Computed values

Cr2MoWN4 in P2/m
functional: PET-OMat-S (machine-learned potential)
CrMoN₂–CrWN₂ mixing energy (P-3m1 endmembers as reference): -1.594 meV/atom

WMo₃Cr₄N₈ in No. 164
functional: DFT (PBE)
remark: doubtful: the cell and its end members may not have kept one structure
CrMoN₂–CrWN₂ mixing energy (P-3m1 endmembers as reference): -2.073 meV/atom

W₃MoCr₄N₈ in No. 164
functional: DFT (PBE)
remark: doubtful: the cell and its end members may not have kept one structure
CrMoN₂–CrWN₂ mixing energy (P-3m1 endmembers as reference): -1.917 meV/atom